Simulation summary

| Formula | Space group | Method | Modulus of rigidity (G) [GPa] | E-modulus [GPa] |
|---|---|---|---|---|
| Y3Cu | Pnma, #62 | r2SCAN | 21 | 55 |
| Cs4Ni3F10 | Cmce, #64 | r2SCAN+U | 18 | 46 |
| AgTe5 | Cmcm, #63 | r2SCAN+rVV10 | 13 | 36 |
| scheelite-type yttrium chromate(V) | - | r2SCAN+U | 62 | 164 |
| KIrP | Cmce, #64 | r2SCAN+rVV10 | 27 | 72 |
| Cu3Mo2O9 | P21/m | r2SCAN | 29 | 74 |
| Ca3VO6 | R-3, #148 | r2SCAN | 39 | 106 |
| Mn2Ni | Pnma, #62 | r2SCAN | 59 | 150 |